Crystal & Space group & Case & Functional & Result \\
\hline
ScFe4Ga & F-43m & neutral Sc vacancy, 24-atom cell & r2SCAN+rVV10 & average DOS within approximately ±0.4 eV of the Fermi level 0.734 states/eV per atom; spin polarization near E$_{F}$ -37.66 %; total spin moment m$_{s}$ of the cell 37.33 μB; maximum local spin moment 2.628 μB \\
ZrIn2Ga & I4/mmm & (100) surface, 6.1 Å film & r2SCAN meta-GGA & mean NN distance 2.887 Å; film thickness measured between the outermost atomic centers 4.361 Å; closest atom–atom distance 2.767 Å \\